Calculated properties

Within HSE, CsK2Au3C6 [#12] is found to have a theoretical Eg^dir of 3.184 eV and an orientationally averaged effective hole mass (harmonic average) of 0.736 m_e.
LaOH [#216] was studied in PBEsol+D3(BJ), where its theoretical Eg^dir equals 3.604 eV.
Cu2TiS3 [#9] (lattice parameters set to Cu2SnS3 values) was studied in N12, where its theoretical Eg^dir equals 0.772 eV.
Within GGA-PBEsol, Sc2C2N4O [C2/c] is found to have a theoretical Eg^dir of 2.896 eV.
Within r²SCAN, Zr2Sn2PtSe10 [P3m1] is found to have a theoretical Eg^dir of 1.041 eV.
Within DD-RSH-CAM, Na2TlNbO4 [I-42m] (+2% biaxial strain in the (110) plane) is found to have a theoretical Eg^dir of 5.862 eV.
Within M06-HF, C10H6Te2 [#2] (under biaxial strain of -1.2% in the (001) plane) is found to have a theoretical Eg^dir of 7.984 eV.
Within HSE06+D3(BJ), CdBi2S4 [#166] is found to have a theoretical Eg^dir of 1.415 eV.
CO2 [#166] was studied in DFT-LDA, where its theoretical Eg^dir equals 7.021 eV.
Within HSE, Cd4S3Se [#156] is found to have a theoretical Eg^dir of 1.521 eV.
MgZn3STe3 [Amm2] (-2% uniaxial strain along [100]) was studied in GW (G₀W₀@PBE), where its theoretical Eg^dir equals 1.278 eV.
Within DD-r²SCANH, C4H7BrINTe2 [#9] (at a pressure of 6 GPa) is found to have a theoretical Eg^dir of 2.716 eV.
Within LC-ωPBE, RbCuC2 [#131] is found to have a theoretical Eg^dir of 8.085 eV.
Al7P2As3Bi2 [#160] was studied in HSE, where its theoretical Eg^dir equals 0.404 eV.
Within HSE, MgZn2SSe2 [#44] is found to have a theoretical Eg^dir of 2.826 eV, a shear modulus (VRH average) of 25.61 GPa, a VRH Young's modulus of 67.40 GPa, a Voigt-Reuss-Hill Poisson ratio ν_VRH of 0.316, a longitudinal wave velocity of the polycrystalline aggregate of 4.791 km/s and a polycrystalline shear wave velocity of 2.486 km/s.
Within HSE06@PBE, BeSiN2 [#156] is found to have a theoretical Eg^dir of 5.458 eV.
Ca2ZnNSb [#11] was studied in HSE, where its theoretical Eg^dir equals 1.460 eV.
Experiment gives unstrained Bi2Te2Se (R-3m) a band gap of 0.3 eV. tetradymite-type Bi2Te2Se [#166] (under uniaxial strain of -0.75% in the [1-100] direction) was studied in DD-r²SCANH, where its theoretical Eg^dir equals 0.678 eV.
ZnTiF6 [#225] (at a pressure of 16 GPa) was studied in r²SCAN, where its theoretical Eg^dir equals 4.322 eV.
C7H8N4Te [#4] (at a pressure of 3 GPa) was studied in DFT-LDA, where its theoretical Eg^dir equals 1.265 eV.
BaNaBiS3 [#11] was studied in r²SCAN0, where its theoretical Eg^dir equals 2.819 eV.
Within M11, Na2SrO2 [#164] is found to have a theoretical Eg^dir of 9.374 eV.
Within BLYP, K2ScTlI6 [#146] is found to have a theoretical Eg^dir of 2.261 eV.
Within PBE0, Cu2CdIn2Se5 [Cm] (+1.6% biaxial strain in the (001) plane, other dimensions held) is found to have a theoretical Eg^dir of 1.173 eV.
Within HSE, SnGeO4 [#82] is found to have a theoretical Eg^dir of 4.954 eV and a median optical transition energy of 11.50 eV.
In the lab, unstrained Sr2Ta2O7 (Cmcm) shows a band gap of 4.6 eV (powder). Within WC, Sr2Ta2O7 [#12] (lattice parameters set to Sr2Bi2O7 values) is found to have a theoretical Eg^dir of 4.338 eV.
Li2SnF6 [#150] was studied in GW (G₀W₀@PBEsol), where its theoretical Eg^dir equals 9.666 eV.
SrH4O2Br2 [#12] was studied in HSE, where its theoretical Eg^dir equals 6.177 eV.
Within HSE, CuHg2AlSe4 [Cm] (+2% uniaxial strain along [001], other dimensions held) is found to have a theoretical Eg^dir of 0.591 eV.
Within r²SCANh, PtTl2F6 [P-3m1] (+1.5% uniaxial strain along [1-100]) is found to have a theoretical Eg^dir of 3.614 eV and a median optical transition energy of 8.202 eV.
Within HSE, Ba4SO3 [#215] is found to have a theoretical Eg^dir of 3.566 eV.
BiScO3 [#161] was studied in HSE, where its theoretical Eg^dir equals 4.284 eV.